Simulation summary

With r2SCAN+rVV10 on rescaled PBEsol geometries, we obtain for a (112) slab of rhodium (Rh) [Fm-3m] (non-reconstructed, misoriented from the (111) plane) (remark: not checked against measurements) a work function of 4.9 eV. When Rh (fcc, Fm-3m) is measured, the work function is 4.8 eV (photoelectric).
With DFT (PBEsol), we obtain for Cu(100) surface alloy with 25 at.% Sb in the outermost layer (remark: the added element's arrangement is assumed) a work function of 4.5 eV.